DFT results

Task: estimate the r2SCAN+D3(BJ) result for BaSrI2Br2 in Pmn21 (remark: doubtful: it includes the strain energy of another functional's geometry).
Answer: energy of mixing ΔE_mix (reference states: BaIBr and SrIBr, both in space group Pnma) 5.893 meV/atom